Simulation summary

Task: estimate the r2SCAN with spin–orbit coupling result for mobile holes (h⁺) in LiBiF4 in I41/a.
Answer: thermopower S with 1e+18 carriers/cm³ at 300 K 687 μV/K, thermopower S with 1e+19 carriers/cm³ at 300 K 489 μV/K, thermopower S with 1e+20 carriers/cm³ at 300 K 292 μV/K and thermopower S with 1e+21 carriers/cm³ at 300 K 109 μV/K

Task: estimate the HSE06 with spin–orbit coupling result for free carriers (electrons) in B1 ScN.
Answer: thermopower S with 1e+18 carriers/cm³ at 300 K -453 μV/K, thermopower S with 1e+19 carriers/cm³ at 300 K -259 μV/K, thermopower S with 1e+20 carriers/cm³ at 300 K -97 μV/K and thermopower S with 1e+21 carriers/cm³ at 300 K -24 μV/K

Q: What does HSE06 with spin–orbit coupling give for free carriers (electrons) in AgScMo2O8 in P-3m1?
A: The thermopower S with 1e+18 carriers/cm³ at 300 K is -712 μV/K, the thermopower S with 1e+19 carriers/cm³ at 300 K is -514 μV/K, the thermopower S with 1e+20 carriers/cm³ at 300 K is -319 μV/K and the thermopower S with 1e+21 carriers/cm³ at 300 K is -143 μV/K.

Q: What does HSE06 with spin–orbit coupling give for mobile holes (h⁺) in MgNb2O6 in P42/mnm?
A: The thermopower S with 1e+18 carriers/cm³ at 300 K is 573 μV/K, the thermopower S with 1e+19 carriers/cm³ at 300 K is 375 μV/K, the thermopower S with 1e+20 carriers/cm³ at 300 K is 188 μV/K and the thermopower S with 1e+21 carriers/cm³ at 300 K is 52 μV/K.

Task: estimate the r2SCAN with spin–orbit coupling result for free carriers (electrons) in cubic pyrochlore Ca2Nb2O7.
Answer: thermopower S with 1e+18 carriers/cm³ at 300 K -510 μV/K, thermopower S with 1e+19 carriers/cm³ at 300 K -314 μV/K, thermopower S with 1e+20 carriers/cm³ at 300 K -140 μV/K and thermopower S with 1e+21 carriers/cm³ at 300 K -59 μV/K

Task: estimate the r2SCAN with spin–orbit coupling result for free carriers (electrons) in NaBa3BiO6 in R-3c.
Answer: thermopower S with 1e+18 carriers/cm³ at 300 K -425 μV/K, thermopower S with 1e+19 carriers/cm³ at 300 K -233 μV/K, thermopower S with 1e+20 carriers/cm³ at 300 K -81 μV/K and thermopower S with 1e+21 carriers/cm³ at 300 K -18 μV/K

Q: What does HSE06 with spin–orbit coupling give for free carriers (electrons) in Bi3AsTe3 in P21/m?
A: The thermopower S with 1e+18 carriers/cm³ at 300 K is -68 μV/K, the thermopower S with 1e+19 carriers/cm³ at 300 K is -77 μV/K, the thermopower S with 1e+20 carriers/cm³ at 300 K is -102 μV/K and the thermopower S with 1e+21 carriers/cm³ at 300 K is -41 μV/K.

Task: estimate the HSE06 with spin–orbit coupling result for mobile holes (h⁺) in Ba2Mg3F10 in C2/m (remark: The holes are so heavy that they may hop rather than move in bands, which the calculation assumes).
Answer: thermopower S with 1e+18 carriers/cm³ at 300 K 733 μV/K, thermopower S with 1e+19 carriers/cm³ at 300 K 534 μV/K, thermopower S with 1e+20 carriers/cm³ at 300 K 336 μV/K and thermopower S with 1e+21 carriers/cm³ at 300 K 143 μV/K

Q: What does r2SCAN with spin–orbit coupling give for holes in ErHCl in R-3m (remark: The undoped crystal's own electrons and holes change the coefficient by 10 μV/K or more up to 10²⁰ per cm³ at 300 K, up to 10²⁰ at 600 K and up to 10²¹ at 900 K, and the second set's often at heavier doping and lower temperature too. Those values, of which some even have their sign reversed, hang on the overlap, and on giving electrons and holes the same relaxation time. r2SCAN can close a real gap. In the DFT code and without spin-orbit coupling, HSE06 gives these bands no gap)?
A: The thermopower S with 1e+18 carriers/cm³ at 300 K is -23 μV/K, the thermopower S with 1e+19 carriers/cm³ at 300 K is -23 μV/K, the thermopower S with 1e+20 carriers/cm³ at 300 K is -22 μV/K and the thermopower S with 1e+21 carriers/cm³ at 300 K is 7 μV/K.

Q: What does r2SCAN with spin–orbit coupling give for mobile holes (h⁺) in MgCd7O8 in P3m1 (remark: The undoped crystal's own electrons and holes change the coefficient by 10 μV/K or more up to 10¹⁹ per cm³ at 600 K and up to 10²⁰ at 900 K, and the second set's often at heavier doping and lower temperature too. Those values, of which some even have their sign reversed, hang on the gap, and on giving electrons and holes the same relaxation time. r2SCAN usually makes a gap too narrow. HSE06 gives these bands a gap of 1.45 eV)?
A: The thermopower S with 1e+18 carriers/cm³ at 300 K is 635 μV/K, the thermopower S with 1e+19 carriers/cm³ at 300 K is 439 μV/K, the thermopower S with 1e+20 carriers/cm³ at 300 K is 253 μV/K and the thermopower S with 1e+21 carriers/cm³ at 300 K is 98 μV/K.

Q: What does r2SCAN with spin–orbit coupling give for free carriers (electrons) in C10H12O14Y2 in P-1 (remark: The electrons are so heavy that they may hop rather than move in bands, which the calculation assumes)?
A: The thermopower S with 1e+18 carriers/cm³ at 300 K is -751 μV/K, the thermopower S with 1e+19 carriers/cm³ at 300 K is -553 μV/K, the thermopower S with 1e+20 carriers/cm³ at 300 K is -353 μV/K and the thermopower S with 1e+21 carriers/cm³ at 300 K is -140 μV/K.

Q: What does r2SCAN with spin–orbit coupling give for free carriers (electrons) in RhSbS in P213 (remark: The undoped crystal's own electrons and holes change the coefficient by 10 μV/K or more up to 10¹⁹ per cm³ at 900 K, and the second set's often at heavier doping and lower temperature too. Those values hang on the gap, and on giving electrons and holes the same relaxation time. r2SCAN usually makes a gap too narrow. HSE06 gives these bands a gap of 1.43 eV)?
A: The thermopower S with 1e+18 carriers/cm³ at 300 K is -708 μV/K, the thermopower S with 1e+19 carriers/cm³ at 300 K is -510 μV/K, the thermopower S with 1e+20 carriers/cm³ at 300 K is -313 μV/K and the thermopower S with 1e+21 carriers/cm³ at 300 K is -130 μV/K.

Q: What does r2SCAN with spin–orbit coupling give for holes in GaGeS in R-3m (remark: The undoped crystal's own electrons and holes change the coefficient by 10 μV/K or more up to 10¹⁸ per cm³ at 600 K and up to 10¹⁹ at 900 K, and the second set's often at heavier doping and lower temperature too. Those values, of which some even have their sign reversed, hang on the gap, and on giving electrons and holes the same relaxation time. r2SCAN usually makes a gap too narrow. HSE06 gives these bands a gap of 0.67 eV)?
A: The thermopower S with 1e+18 carriers/cm³ at 300 K is 400 μV/K, the thermopower S with 1e+19 carriers/cm³ at 300 K is 204 μV/K and the thermopower S with 1e+20 carriers/cm³ at 300 K is 59 μV/K.

Task: estimate the HSE06 with spin–orbit coupling result for mobile holes (h⁺) in NaVO2F2 in P21.
Answer: thermopower S with 1e+18 carriers/cm³ at 300 K 752 μV/K, thermopower S with 1e+19 carriers/cm³ at 300 K 554 μV/K, thermopower S with 1e+20 carriers/cm³ at 300 K 356 μV/K and thermopower S with 1e+21 carriers/cm³ at 300 K 160 μV/K

Q: What does r2SCAN with spin–orbit coupling give for holes in RhSnTe in P21/c (remark: The undoped crystal's own electrons and holes change the coefficient by 10 μV/K or more up to 10¹⁸ per cm³ at 300 K, up to 10¹⁹ at 600 K and up to 10²⁰ at 900 K, and the second set's often at heavier doping and lower temperature too. Those values hang on the gap, and on giving electrons and holes the same relaxation time. r2SCAN usually makes a gap too narrow. HSE06 gives these bands a gap of 0.49 eV)?
A: The thermopower S with 1e+18 carriers/cm³ at 300 K is 395 μV/K, the thermopower S with 1e+19 carriers/cm³ at 300 K is 229 μV/K, the thermopower S with 1e+20 carriers/cm³ at 300 K is 122 μV/K and the thermopower S with 1e+21 carriers/cm³ at 300 K is 51 μV/K.

Q: What does HSE06 with spin–orbit coupling give for mobile holes (h⁺) in SrYAgSeS2 in Cmcm?
A: The thermopower S with 1e+18 carriers/cm³ at 300 K is 489 μV/K, the thermopower S with 1e+19 carriers/cm³ at 300 K is 296 μV/K, the thermopower S with 1e+20 carriers/cm³ at 300 K is 144 μV/K and the thermopower S with 1e+21 carriers/cm³ at 300 K is 56 μV/K.

Task: estimate the r2SCAN with spin–orbit coupling result for electrons in α-As2Te3 in C2/m (remark: The undoped crystal's own electrons and holes change the coefficient by 10 μV/K or more up to 10¹⁸ per cm³ at 600 K and up to 10¹⁹ at 900 K, and the second set's often at heavier doping and lower temperature too. Those values hang on the gap, and on giving electrons and holes the same relaxation time. r2SCAN usually makes a gap too narrow. HSE06 gives these bands a gap of 0.58 eV).
Answer: thermopower S with 1e+18 carriers/cm³ at 300 K -379 μV/K, thermopower S with 1e+19 carriers/cm³ at 300 K -208 μV/K, thermopower S with 1e+20 carriers/cm³ at 300 K -102 μV/K and thermopower S with 1e+21 carriers/cm³ at 300 K -37 μV/K

Q: What does HSE06 with spin–orbit coupling give for electrons in Si5O(PO4)6 in R-3?
A: The thermopower S with 1e+18 carriers/cm³ at 300 K is -415 μV/K, the thermopower S with 1e+19 carriers/cm³ at 300 K is -224 μV/K and the thermopower S with 1e+20 carriers/cm³ at 300 K is -74 μV/K.

Q: What does r2SCAN with spin–orbit coupling give for mobile holes (h⁺) in KNaS in Pnma?
A: The thermopower S with 1e+18 carriers/cm³ at 300 K is 660 μV/K, the thermopower S with 1e+19 carriers/cm³ at 300 K is 463 μV/K, the thermopower S with 1e+20 carriers/cm³ at 300 K is 274 μV/K and the thermopower S with 1e+21 carriers/cm³ at 300 K is 120 μV/K.

Task: estimate the HSE06 hybrid DFT result for free carriers (electrons) in Li3NdSb2 in P-3m1.
Answer: thermopower S with 1e+18 carriers/cm³ at 300 K -71 μV/K, thermopower S with 1e+19 carriers/cm³ at 300 K -225 μV/K, thermopower S with 1e+20 carriers/cm³ at 300 K -101 μV/K and thermopower S with 1e+21 carriers/cm³ at 300 K -35 μV/K

Task: estimate the r2SCAN with spin–orbit coupling result for free carriers (electrons) in CaTiO3 in Cmcm.
Answer: thermopower S with 1e+18 carriers/cm³ at 300 K -582 μV/K, thermopower S with 1e+19 carriers/cm³ at 300 K -386 μV/K, thermopower S with 1e+20 carriers/cm³ at 300 K -205 μV/K and thermopower S with 1e+21 carriers/cm³ at 300 K -79 μV/K

Task: estimate the r2SCAN with spin–orbit coupling result for mobile holes (h⁺) in Li2IrIn in F-43m (remark: The undoped crystal's own electrons and holes change the coefficient by 10 μV/K or more up to 10²¹ per cm³ at 300 K, up to 10²¹ at 600 K and up to 10²¹ at 900 K, and the second set's often at heavier doping and lower temperature too. Those values, of which some even have their sign reversed, hang on the overlap, and on giving electrons and holes the same relaxation time. HSE06 gives these bands no gap).
Answer: thermopower S with 1e+18 carriers/cm³ at 300 K -5 μV/K, thermopower S with 1e+19 carriers/cm³ at 300 K -5 μV/K, thermopower S with 1e+20 carriers/cm³ at 300 K -5 μV/K and thermopower S with 1e+21 carriers/cm³ at 300 K -6 μV/K

Q: What does r2SCAN with spin–orbit coupling give for mobile holes (h⁺) in K2ZnSb(SH)S3 in P-1?
A: The thermopower S with 1e+18 carriers/cm³ at 300 K is 686 μV/K, the thermopower S with 1e+19 carriers/cm³ at 300 K is 488 μV/K, the thermopower S with 1e+20 carriers/cm³ at 300 K is 293 μV/K and the thermopower S with 1e+21 carriers/cm³ at 300 K is 111 μV/K.

Task: estimate the HSE06 with spin–orbit coupling result for mobile holes (h⁺) in InAsS4 in I-4.
Answer: thermopower S with 1e+18 carriers/cm³ at 300 K 589 μV/K, thermopower S with 1e+19 carriers/cm³ at 300 K 393 μV/K, thermopower S with 1e+20 carriers/cm³ at 300 K 214 μV/K and thermopower S with 1e+21 carriers/cm³ at 300 K 114 μV/K

Q: What does HSE06 with spin–orbit coupling give for free carriers (electrons) in Ca3B2S6 in C2/c?
A: The thermopower S with 1e+18 carriers/cm³ at 300 K is -630 μV/K, the thermopower S with 1e+19 carriers/cm³ at 300 K is -433 μV/K, the thermopower S with 1e+20 carriers/cm³ at 300 K is -241 μV/K and the thermopower S with 1e+21 carriers/cm³ at 300 K is -85 μV/K.

Q: What does HSE06 with spin–orbit coupling give for electrons in Mg2SiO4 in P-3m1?
A: The thermopower S with 1e+18 carriers/cm³ at 300 K is -380 μV/K, the thermopower S with 1e+19 carriers/cm³ at 300 K is -192 μV/K and the thermopower S with 1e+20 carriers/cm³ at 300 K is -58 μV/K.

Task: estimate the HSE06 with spin–orbit coupling result for holes in In3AsSe3 in Pmn21.
Answer: thermopower S with 1e+18 carriers/cm³ at 300 K 549 μV/K, thermopower S with 1e+19 carriers/cm³ at 300 K 351 μV/K, thermopower S with 1e+20 carriers/cm³ at 300 K 160 μV/K and thermopower S with 1e+21 carriers/cm³ at 300 K 31 μV/K

Q: What does r2SCAN with spin–orbit coupling give for free carriers (electrons) in YMgInS4 in Imma?
A: The thermopower S with 1e+18 carriers/cm³ at 300 K is -301 μV/K, the thermopower S with 1e+19 carriers/cm³ at 300 K is -127 μV/K and the thermopower S with 1e+20 carriers/cm³ at 300 K is -35 μV/K.

Task: estimate the HSE06 with spin–orbit coupling result for mobile holes (h⁺) in UO2(OH)2 in Cmce.
Answer: thermopower S with 1e+18 carriers/cm³ at 300 K 565 μV/K, thermopower S with 1e+19 carriers/cm³ at 300 K 368 μV/K, thermopower S with 1e+20 carriers/cm³ at 300 K 183 μV/K and thermopower S with 1e+21 carriers/cm³ at 300 K 71 μV/K

Task: estimate the r2SCAN with spin–orbit coupling result for mobile holes (h⁺) in AgAlGeTe4 in I-4 (remark: The undoped crystal's own electrons and holes change the coefficient by 10 μV/K or more up to 10¹⁸ per cm³ at 600 K and up to 10¹⁹ at 900 K, and the second set's often at heavier doping and lower temperature too. Those values hang on the gap, and on giving electrons and holes the same relaxation time. r2SCAN usually makes a gap too narrow. HSE06 gives these bands a gap of 0.88 eV).
Answer: thermopower S with 1e+18 carriers/cm³ at 300 K 342 μV/K, thermopower S with 1e+19 carriers/cm³ at 300 K 174 μV/K, thermopower S with 1e+20 carriers/cm³ at 300 K 94 μV/K and thermopower S with 1e+21 carriers/cm³ at 300 K 53 μV/K

Q: What does HSE06 with spin–orbit coupling give for free carriers (electrons) in NaZn(SO4)F in C2/c?
A: The thermopower S with 1e+18 carriers/cm³ at 300 K is -406 μV/K, the thermopower S with 1e+19 carriers/cm³ at 300 K is -215 μV/K and the thermopower S with 1e+20 carriers/cm³ at 300 K is -69 μV/K.

Task: estimate the r2SCAN with spin–orbit coupling result for free carriers (electrons) in Sr2B2O5 in P21/c.
Answer: thermopower S with 1e+18 carriers/cm³ at 300 K -405 μV/K, thermopower S with 1e+19 carriers/cm³ at 300 K -214 μV/K and thermopower S with 1e+20 carriers/cm³ at 300 K -69 μV/K